compound  space group  case  functional  remark  surface energy per unit area [J m-2]
TiTaCAl  #160  (11$\bar{2}$0) face, 9.2 Å film  PET-MAD-S 1.6 (machine-learned potential)  -  2.81
Y$_{2}$In  #194  (10$\bar{1}$0) face, 9.2 Å film  DFT (PBE)  doubtful: it includes the strain energy of another functional's geometry  1.13